Computed values

Cu$_2$CrS$_4$ (I-42m, No. 121) by rVV10 → shear modulus (Hill average) 19.51 GPa, Young's modulus (Hill average) 49.23 GPa, elastic constant C11 109.3 GPa, elastic constant C12 19.87 GPa, elastic constant C13 15.22 GPa
W$_2$Si(010) surface (Fddd, No. 70), 8.4 Å film by r2SCAN+SOC → density of states within about 0.2 eV of the Fermi level 0.651 states/eV per atom
NaC$_2$O$_2$ (P2$_1$/c, No. 14), neutral missing C atom ($\mathrm{v_{C}}$) (site 1 of 2), 40-atom cell, from the pure elements by DFT (PBEsol) → formation energy 0.82 eV
iron digermanide (I4/mcm, No. 140), Ge-site Sc ($\mathrm{Sc_{Ge}}$), 1 in 16 by DFT (PBEsol) → density of states within about 0.4 eV of the Fermi level 0.557 states/eV per atom, spin polarisation near the Fermi level -28.65 %, net spin moment of the cell 7.954 μB, largest spin moment on one atom 1.313 μB
YTaGe (P4/nmm, No. 129) by r2SCAN meta-GGA → formation energy -0.68 eV per atom
Sr$_5$Ge$_2$Sb (Fmmm, No. 69), neutral missing Sb atom ($\mathrm{v_{Sb}}$), 32-atom cell, from the pure elements by HSE06 hybrid DFT (remark: doubtful: it includes the strain energy of another functional's geometry) → formation energy 3.62 eV
orthorhombic zinc silicon nitride (Pna2$_1$, No. 33), Si-site vanadium, 1 in 8 by optB88-vdW → calculated gap between filled and empty levels 0.268 eV
BeCdSe$_2$ (I-42d, No. 122), Be-site Mg ($\mathrm{Mg_{Be}}$), 1 in 8 by SCAN0 → calculated widest gap near the Fermi level 3.586 eV, calculated gap between filled and empty levels 3.586 eV
Si$_{35}$C$_{33}$O$_2$ (P1, No. 1), middle pair by HSE06 hybrid DFT (remark: doubtful: the cells may differ in a second way, such as a distortion that only some of them made, so their differences needn't come from the stated change) → calculated widest gap near the Fermi level 1.142 eV, calculated gap between filled and empty levels 0.495 eV
VMo(001) surface (Fd-3m, No. 227), 10.6 Å film by PET-OMat-S (machine-learned potential) → surface energy 2.99 J/m²
Zr$_4$BTe$_4$(010) surface (C2/m, No. 12), 7.5 Å film by N12 → calculated band gap 0.00 eV
Ir$_3$Rh$_5$(110) surface (P4/mmm, No. 123), 3.8 Å film by r2SCAN meta-GGA → work function 5.40 eV
Mg3Zn4S7 (Cm) by HSE06 hybrid DFT → calculated widest gap near the Fermi level 3.753 eV, calculated gap between filled and empty levels 3.753 eV
SrSn$_2$Te$_3$ (Pmc2$_1$, No. 26), Sn-site Bi ($\mathrm{Bi_{Sn}}$) (6-fold site), 1 in 8 by r2SCAN meta-GGA → substitution energy 0.82 eV
Ba$_6$NO$_3$F$_2$ (C2/m, No. 12), Ba-site La ($\mathrm{La_{Ba}}$) (site 2 of 2), 1 in 18 by HSE12 → density of states within about 0.4 eV of the Fermi level 0.201 states/eV per atom
Sc$_4$Rh$_8$Zn$_2$InGe (C2/m, No. 12) by HISS → density of states within about 0.4 eV of the Fermi level 0.166 states/eV per atom